{"compound": "Ti2S", "space_group": "P63/mmc, #194", "method": "GFN1-xTB (tight binding)", "remark": "without LO-TO splitting", "top optical phonon [cm-1]": 312}
{"compound": "9R-BaSiO3", "system": "+2.4% (11-20) biaxial strain, out-of-plane dimension fixed", "method": "DFT-PBEsol", "remark": "without LO-TO splitting", "top optical phonon [cm-1]": 751}
{"compound": "ordered Mg0.5Cd0.25Zn0.25Se", "space_group": "P-42m, #111", "method": "r²SCAN+D3(BJ)-ATM", "remark": "without LO-TO splitting", "top optical phonon [cm-1]": 301}
{"compound": "ZnPbF6", "space_group": "R-3, #148", "system": "+2% axial strain in the [1-100] direction", "method": "DFT-r2SCAN", "remark": "without LO-TO splitting", "top optical phonon [cm-1]": 546}
{"compound": "NbW4Mo", "space_group": "C2/m, #12", "system": "under uniaxial strain of +3% in the [010] direction, other dimensions fixed", "method": "DFT-PBEsol", "remark": "without LO-TO splitting", "top optical phonon [cm-1]": 260}
{"compound": "GaIn4As3Sb2", "space_group": "R3m", "method": "DFT-PBEsol", "remark": "without LO-TO splitting", "top optical phonon [cm-1]": 241}
{"compound": "TiCuAl", "space_group": "P63/mmc, #194", "method": "MACE-MPA-0 (machine-learned potential)", "remark": "without LO-TO splitting", "top optical phonon [cm-1]": 328}
{"compound": "Ta2Pd", "space_group": "P4/nmm, #129", "system": "[001]–[100] shear strain: +0.75%", "method": "DFT-r2SCAN", "remark": "without LO-TO splitting", "top optical phonon [cm-1]": 191}
{"compound": "Ni3Ag", "space_group": "Pm-3m", "method": "DFT-r2SCAN", "remark": "without LO-TO splitting", "top optical phonon [cm-1]": 263}
{"compound": "Co4Ni", "space_group": "Immm, #71", "system": "(100) biaxial strain, ε = -1.2%", "method": "PET-OMat-S (machine-learned potential)", "remark": "without LO-TO splitting", "top optical phonon [cm-1]": 258}
{"compound": "Li6AsO5I", "space_group": "F-43m, #216", "method": "DFT-r2SCAN", "remark": "without LO-TO splitting", "top optical phonon [cm-1]": 811}
{"compound": "Tl2AlH5", "space_group": "P4/mmm, #123", "method": "DFT-r2SCAN", "remark": "without LO-TO splitting", "top optical phonon [cm-1]": 1487}
{"compound": "ordered Sr3Si0.5Ge0.5O", "space_group": "Imm2, #44", "system": "external pressure of 2 GPa", "method": "DFT-PBEsol", "remark": "without LO-TO splitting", "top optical phonon [cm-1]": 370}
{"compound": "NaScBi2O6", "space_group": "R3, #146", "method": "DFT-r2SCAN", "remark": "without LO-TO splitting", "top optical phonon [cm-1]": 565}
{"compound": "Rb2CaMgF6", "space_group": "Fm-3m, #225", "system": "external pressure of 3 GPa", "method": "DFT-HSE06", "remark": "without LO-TO splitting", "top optical phonon [cm-1]": 499}
{"compound": "Zr2N2O", "space_group": "C2/m", "method": "DFT-HSE06", "remark": "without LO-TO splitting", "top optical phonon [cm-1]": 703}
{"compound": "Ru2Ga3", "space_group": "I4/mmm, #139", "system": "+0.75% axial strain in the [100] direction", "method": "DFT-PBEsol", "remark": "without LO-TO splitting", "top optical phonon [cm-1]": 239}
{"compound": "Rb2TeO2F4", "space_group": "I4/m, #87", "method": "DFT-r2SCAN", "remark": "without LO-TO splitting", "top optical phonon [cm-1]": 832}
{"compound": "B2NP", "space_group": "P3m1", "system": "+1% biaxial strain in the (10-10) plane", "method": "DFT-HSE06", "remark": "without LO-TO splitting", "top optical phonon [cm-1]": 985}
{"compound": "In2S2Se", "space_group": "Immm, #71", "method": "PET-MAD-S 1.6 (machine-learned potential)", "remark": "without LO-TO splitting", "top optical phonon [cm-1]": 317}
{"compound": "Rh4PtAl5", "space_group": "P4/mmm", "method": "DFT-PBEsol", "remark": "without LO-TO splitting", "top optical phonon [cm-1]": 400}
{"compound": "rutile GeO2", "system": "(110) biaxial strain, ε = -2.25%", "method": "DFT-PBEsol", "remark": "without LO-TO splitting", "top optical phonon [cm-1]": 873, "experiment": "unstrained GeO2 (rutile, P42/mnm): highest zone-centre phonon 870 cm⁻¹ (single crystal, B2g, Raman)"}
{"compound": "CaC2N2Se2", "space_group": "C2/c", "system": "+3.6% uniaxial strain along [010], other dimensions held", "method": "DFT-HSE06", "remark": "without LO-TO splitting", "top optical phonon [cm-1]": 2115}
{"compound": "Na2AcScSe4", "space_group": "P2/m, #10", "method": "DFT-r2SCAN", "remark": "without LO-TO splitting", "top optical phonon [cm-1]": 233}